DFT results

Formula; Space group; System; Method; Remark; Result
intralayer Ti interstitial in free-standing monolayer 1T-PtSe2; -; -; DFT-HSE06; such values missed their lab check; "transition level above valence band (0/-1) 1.81 eV; transition level below conduction band (0/-1) 0.17 eV; transition level relative to the vacuum level (0/-1) -4.32 eV"
4H-silicon carbide; -; Au_C, Wyckoff 2b site, 4-fold coordinated by Si, mean neighbour distance 1.88 Å; DD-RSH-CAM; "spin-orbit coupling matters here, and is left out; less sure for a partly filled d or f shell"; "transition level above valence band (0/-1) 2.94 eV; transition level below conduction band (0/-1) 0.40 eV"
rhombohedral barium titanate; R3m, no. 160; B_Ti; DD-RSH-CAM; this method missed its lab check; "transition level above valence band (+3/+2) 1.43 eV; transition level below conduction band (+3/+2) 3.87 eV"
m-zirconia; -; F_O-H_i, ground-state structure at each charge state q; DD-r2SCAN; "the pair may not be bound; not checked against measurements"; "transition level above valence band (+2/0) 4.15 eV; pressure coefficient of the transition level's height above the valence band (+2/0) 8 meV/GPa; pressure coefficient of the transition level's depth below the conduction band (+2/0) -6 meV/GPa"
zinc-blende boron phosphide; F-43m, no. 216; Cu_i; r2SCAN with HSE06 band edges + a hydrogenic model with r2SCAN's band mass; "a lower state may be missing; less sure for a partly filled d or f shell"; "transition level above valence band (+1/0) 1.91 eV; transition level below conduction band (+1/0) 0.06 eV"
silicon; -; Cl_Si, ground-state structure at each charge state q; DFT-HSE06; the spin is unsure; "transition level above valence band (+2/+1) 0.16 eV; pressure coefficient of the transition level's height above the valence band (+2/+1) -1 meV/GPa; pressure coefficient of the transition level's depth below the conduction band (+2/+1) -17 meV/GPa"
m-hafnium oxide; -; Os_Hf, ground-state structure at each charge state q; DFT-r2SCAN; not checked against measurements; "transition level above valence band (+1/0) 2.09 eV; pressure coefficient of the transition level's height above the valence band (+1/0) 6 meV/GPa; pressure coefficient of the transition level's depth below the conduction band (+1/0) 0 meV/GPa"
hexagonal lanthanum oxide; P-3m1, no. 164; Mn_La, ground-state structure at each charge state q; DFT-r2SCAN; not checked against measurements; "transition level above valence band (0/-1) 1.92 eV; pressure coefficient of the transition level's height above the valence band (0/-1) 15 meV/GPa; pressure coefficient of the transition level's depth below the conduction band (0/-1) -13 meV/GPa"
rutile GeO2; P42/mnm; C on O's site; DD-RSH-CAM; the host's gap may be too wide; "transition level above valence band (0/-1) 3.17 eV; transition level below conduction band (0/-1) 2.07 eV"
rutile (titanium dioxide); -; Al_i; DFT-HSE06; "a lower state may be missing; the host's gap is unsure; this method missed its lab check"; "transition level above valence band (+3/+2) 3.13 eV; transition level below conduction band (+3/+2) 0.27 eV"
cubic yttrium oxide; -; Si_O; r2SCAN with HSE06 band edges; the host's gap may be too narrow; "transition level above valence band (0/-2) 4.81 eV; transition level below conduction band (0/-2) 0.85 eV"
interstitial S inside the layer in free-standing monolayer GaS; -; -; rev-vdW-DF2; "the same atoms are lower as another defect; such values missed their lab check"; "transition level above valence band (-1/-2) 3.11 eV; transition level below conduction band (-1/-2) -0.69 eV; transition level relative to the vacuum level (-1/-2) -3.33 eV"
zinc selenide; -; Ru_i; DD-RSH-CAM; "a lower state may be missing; less sure for a partly filled d or f shell; this method missed its lab check"; "transition level above valence band (+2/+1) 1.11 eV; transition level below conduction band (+2/+1) 1.97 eV; transition level above valence band (+1/0) 1.88 eV; transition level below conduction band (+1/0) 1.20 eV"
sellaite (magnesium fluoride); -; As_F; DD-RSH-CAM; the host's gap may be too wide; "transition level above valence band (0/-1) 10.36 eV; transition level below conduction band (0/-1) 3.84 eV; transition level above valence band (-1/-2) 11.23 eV; transition level below conduction band (-1/-2) 2.97 eV"
bixbyite In2O3; Ia-3; Ni on In's site, on the In site with 6 O neighbours at a mean 2.18 Å, net spin 1 μB at charge 0 and 2 μB at charge -1; DFT-HSE06; -; "transition level above valence band (0/-1) 1.43 eV; transition level below conduction band (0/-1) 1.17 eV"
tetragonal rutile tin dioxide; -; Co_Sn; r2SCAN with HSE06 band edges; "less sure for a partly filled d or f shell; the host's gap may be too narrow; this method missed its lab check"; "transition level above valence band (+1/0) 0.82 eV; transition level below conduction band (+1/0) 2.04 eV; transition level above valence band (0/-1) 2.01 eV; transition level below conduction band (0/-1) 0.84 eV"
zinc-blende SiGe; F-43m, no. 216; Co_Si, chemically ordered alloy, total spin moment of 1 μ_B in the 0 charge state and 2 μ_B in the -1 charge state; DFT-HSE06; may be a broken-symmetry spin state; "transition level above valence band (0/-1) 0.32 eV; transition level below conduction band (0/-1) 0.77 eV"
α-gallium oxide; R-3c, no. 167; Cr_i; r2SCAN with HSE06 band edges; "a lower state may be missing; less sure for a partly filled d or f shell; an unsure finite-size correction; the carriers may be the host's own; a charge may not be stable; the host's gap may be too narrow"; "transition level above valence band (+5/+4) 0.39 eV; transition level below conduction band (+5/+4) 4.25 eV"
Ta3N5; Cmcm; Si on N's site, on the 8f site with 4 Ta neighbours at a mean 2.12 Å; r2SCAN with HSE06 band edges; "a lower state may be missing; an unsure finite-size correction; this method missed its lab check"; "transition level above valence band (+7/+5) 1.63 eV; transition level below conduction band (+7/+5) 0.64 eV"
Pb2ZrTiO6; R3m; Cu on Ti's site; G0W0@r2SCAN + r2SCAN relaxation energies; "less sure for a partly filled d or f shell; the host's gap is unsure; not converged with the cell's size; not checked against measurements"; transition level above valence band (-2/-3) 2.82 eV
beta-silicon nitride; P63/m, no. 176; Cd_Si, μ_tot(q = +1) = 1 μB, μ_tot(q = 0) = 2 μB; DD-r2SCAN; the spin is unsure; "transition level above valence band (+1/0) 0.40 eV; transition level below conduction band (+1/0) 6.55 eV"
Ti adsorbed on free-standing monolayer 1T-HfS2; -; -; DFT-HSE06; "a charge is only barely stable; such values missed their lab check"; "transition level above valence band (-1/-2) 2.45 eV; transition level below conduction band (-1/-2) -0.27 eV; transition level relative to the vacuum level (-1/-2) -4.61 eV"
Si-site N in free-standing WSi2N4 single layer; -; -; DFT-HSE06; "an unsure charge correction; such values missed their lab check"; "transition level above valence band (-1/-2) 2.25 eV; transition level below conduction band (-1/-2) 0.39 eV; transition level relative to the vacuum level (-1/-2) -3.23 eV"
HZO; Pc, no. 7; Mg_Hf, spin magnetic moments of 1 and 0 μB in charge states +1 and 0, respectively, metastable in charge state 0; HISS; "the same atoms are lower as another defect; this method missed its lab check"; "transition level above valence band (+1/0) 1.36 eV; transition level below conduction band (+1/0) 5.14 eV"